First-principles data

orthorhombic Ni2Pt4VTa in C222, no. 21 was studied in PBEsol+DMFT, where its theoretical E_gap equals 0.0 eV.
Within PET-OMat-S (machine-learned potential), tetragonal CrHfN in P4/nmm, no. 129 is found to have an isotropic shear modulus μ (Hill approximation) of 128.0 GPa, an E_Hill of 324.1 GPa, an elastic tensor component C11 of 404.1 GPa, an elastic tensor component C12 of 172.8 GPa, an elastic tensor component C13 of 131.0 GPa and an elastic tensor component C33 of 402.7 GPa.